Simulation summary

[HSE06@PBE] SnSiO4 (P21): calculated smallest direct gap = 4.372 eV
[WC] In2GaAlO6 (P-6m2), -1.5% biaxial strain in the (0001) plane: mean electron effective mass = 0.24 m_e